DFT results

1. monoclinic HfO2 (space group P21/c), Mg on Hf's site next to N on O's site, charge 0, spin 1/2, on the O site with 3 Hf at a mean 2.08 Å, about C1 symmetry, nucleus: Hf with 6 O at 2.09 to 2.19 Å and 1 N at 2.21 Å, 2.21 Å from the atom with the most spin: hybrid DFT (HSE06) (remark: the isotropic part lacks core polarization) principal ¹⁷⁷Hf hyperfine value (smallest in size) -23.1 MHz, principal ¹⁷⁷Hf hyperfine value (middle in size) -23.9 MHz, principal ¹⁷⁷Hf hyperfine value (largest in size) -26.2 MHz